Simulation summary

At the PW6B95-D3(BJ)//ωB97X-D3(BJ) level, the gas-phase oxidative addition of CH3CH2I to RuCl2(CO)2 to form Ru(C2H5)Cl2I(CO)2 (remark: the same calculation in ωB97M-V missed its lab check on transition metals' reaction enthalpies; a species has a lower, rearranged form) shows a reaction enthalpy at 298 K of -8.2 kJ/mol.

According to r2SCAN-D4//ωB97X-D3(BJ), the gas-phase reaction MoH2Cp2 + Si(OCH3)(OSiH3)3 → MoH(OSi(OSiH3)3)Cp2 + CH4 (second reactant: a molecular model of a methoxy group; surface modeled: silica) (remark: not checked against measurements) has a reaction enthalpy at 298 K of -128.5 kJ/mol.

According to PBE0-D3(BJ)//ωB97X-D3(BJ), the gas-phase metathesis of Ta(CH3)3Cl2 with SiH3N(CH3)2 to form Ta(N(CH3)2)(CH3)3Cl and SiH3Cl (remark: not checked against measurements) has a reaction enthalpy at 298 K of 20.8 kJ/mol.

At the ωB97M-V//ωB97X-D3(BJ) level, the gas-phase abstraction pathway from Ta(CH3O)5 + NH2 to Ta(CH3O)4(HCHO) + NH3 (remark: this method missed its lab check on transition metals' reaction enthalpies) shows a reaction enthalpy at 298 K of -56.4 kJ/mol, a Gibbs energy of reaction at 100 °C and 1 bar of -58.3 kJ/mol, a Gibbs energy of reaction at 200 °C and 1 bar of -59.0 kJ/mol, a Gibbs energy of reaction at 300 °C and 1 bar of -59.7 kJ/mol and a Gibbs energy of reaction at 400 °C and 1 bar of -60.4 kJ/mol.

At the ωB97M-V//ωB97X-D3(BJ) level, the gas-phase ligand exchange WOF4 + BCl3 → WOClF3 + BCl2F (remark: not checked against measurements) shows a reaction enthalpy at 298 K of -33.8 kJ/mol, a Gibbs energy of reaction at 100 °C and 1 bar of -41.3 kJ/mol, a Gibbs energy of reaction at 200 °C and 1 bar of -43.2 kJ/mol, a Gibbs energy of reaction at 300 °C and 1 bar of -45.1 kJ/mol and a Gibbs energy of reaction at 400 °C and 1 bar of -46.9 kJ/mol.

At the ωB97M-V//ωB97X-D3(BJ) level, the gas-phase ligand exchange SiH(N(CH3)2)3 + SiH2Cl2 → SiCl(N(CH3)2)3 + SiH3Cl (remark: not checked against measurements) shows a reaction enthalpy at 298 K of -26.2 kJ/mol, a Gibbs energy of reaction at 100 °C and 1 bar of -26.2 kJ/mol, a Gibbs energy of reaction at 200 °C and 1 bar of -26.0 kJ/mol, a Gibbs energy of reaction at 300 °C and 1 bar of -25.8 kJ/mol and a Gibbs energy of reaction at 400 °C and 1 bar of -25.6 kJ/mol.

At the ωB97M-V//ωB97X-D3(BJ) level, the protolytic elimination of CH4 from AlH(CH3)Cl + H2 to form AlH2Cl in the gas phase shows a reaction enthalpy at 298 K of -7.7 kJ/mol, a Gibbs energy of reaction at 100 °C and 1 bar of -8.3 kJ/mol, a Gibbs energy of reaction at 200 °C and 1 bar of -8.3 kJ/mol, a Gibbs energy of reaction at 300 °C and 1 bar of -7.9 kJ/mol and a Gibbs energy of reaction at 400 °C and 1 bar of -7.3 kJ/mol.

At the r2SCAN-D4//ωB97X-D3(BJ) level, the gas-phase reaction MoOCl4 + SiH3OSiOSiH3 → MoO(SiCl(OSiH3)2)Cl3 (second reactant: a molecular model of a twofold Si, which is a silylene; surface modeled: silica) (remark: not checked against measurements) shows a reaction enthalpy at 298 K of -212.7 kJ/mol.

According to PW6B95-D3(BJ)//ωB97X-D3(BJ), the gas-phase protolysis Ti(N(CH3)2)4 + CH3CH(CH3)OH → Ti(CH3CH(CH3)O)(N(CH3)2)3 + HN(CH3)2 (remark: the same calculation in ωB97M-V missed its lab check on transition metals' reaction enthalpies) has a reaction enthalpy at 298 K of -66.6 kJ/mol.

At the ωB97M-V//ωB97X-D3(BJ) level, the protolytic elimination of HF from MoF5 + N2H4 to form Mo(NH2NH)F4 in the gas phase (remark: this method missed its lab check on transition metals' reaction enthalpies) shows a reaction enthalpy at 298 K of -42.5 kJ/mol, a Gibbs energy of reaction at 100 °C and 1 bar of -30.5 kJ/mol, a Gibbs energy of reaction at 200 °C and 1 bar of -28.0 kJ/mol, a Gibbs energy of reaction at 300 °C and 1 bar of -25.9 kJ/mol and a Gibbs energy of reaction at 400 °C and 1 bar of -23.9 kJ/mol.

At the PW6B95-D3(BJ)//ωB97X-D3(BJ) level, the gas-phase abstraction Sc(Me-amd)Cp2 + OH → Sc(CH3NC(CH2)NCH3)Cp2 + H2O (Me-amd: N,N'-dimethylacetamidinate) (remark: the same calculation in ωB97M-V missed its lab check on transition metals' reaction enthalpies) shows a reaction enthalpy at 298 K of -89.5 kJ/mol.

At the PBE0-D3(BJ)//ωB97X-D3(BJ) level, the bimolecular gas-phase exchange MoOCl4 + Ga(CH3)3 → MoO(CH3)Cl3 + Ga(CH3)2Cl (remark: not checked against measurements) shows a reaction enthalpy at 298 K of -61.6 kJ/mol.

According to PW6B95-D3(BJ)//ωB97X-D3(BJ), the gas-phase reaction Hf(MeCp)2(CH3)2 + Si(OH)(CH3)(OSiH3)2 → Hf(OSi(CH3)(OSiH3)2)(MeCp)2(CH3) + CH4 (second reactant: a molecular model of a silanol beside a methyl; surface modeled: a low-k organosilicate) (remark: not checked against measurements) has a reaction enthalpy at 298 K of -220.1 kJ/mol.

According to ωB97M-V//ωB97X-D3(BJ), the gas-phase reaction (cod)Ir(acac) + SiH2Cl2 → (cod)Ir(SiHCl2) + acacH (Hacac: acetylacetone (enol), acac: acetylacetonate, cod: 1,5-cyclooctadiene) (remark: not checked against measurements; an atom bridges the metal and another atom in the product) has a reaction enthalpy at 298 K of 104.0 kJ/mol, a Gibbs energy of reaction at 100 °C and 1 bar of 91.7 kJ/mol, a Gibbs energy of reaction at 200 °C and 1 bar of 88.6 kJ/mol, a Gibbs energy of reaction at 300 °C and 1 bar of 85.5 kJ/mol and a Gibbs energy of reaction at 400 °C and 1 bar of 82.4 kJ/mol.

According to r2SCAN-D4//ωB97X-D3(BJ), the bimolecular gas-phase exchange BCl2CH2CH3 + Zn(C2H5)2 → BCl(CH2CH3)2 + Zn(C2H5)Cl (remark: not checked against measurements) has a reaction enthalpy at 298 K of -92.3 kJ/mol.

According to r2SCAN-D4//ωB97X-D3(BJ), the gas-phase silylation reaction WOCl4 + Si2Cl6 → WO(SiCl3)Cl3 + SiCl4 (remark: not checked against measurements) has a reaction enthalpy at 298 K of -6.8 kJ/mol.